Computed values

optB88-vdW+U+SOC predicts that cubic lanthanum iron oxide (remark: doubtful: it includes the strain energy of another functional's geometry) has a relative energy vs. the P4/mbm polymorph of 45.55 meV per atom.